Computed values

- reaction Ru(C2H5)Cp(CO)2* → RuCp(CO)2* + C2H5* on Ru(10-15): RPBE//rev-vdW-DF2 activation barrier from the adsorbed reactant 0.87 eV, energy of the transition state relative to the gas-phase reactant 0.18 eV
- the reaction CH2C(O)CHCHCHCHCH* → CH2C(O)CHCHCH* + C2H2* on Mo(110): RPBE//rev-vdW-DF2 activation barrier from the adsorbed reactant 0.88 eV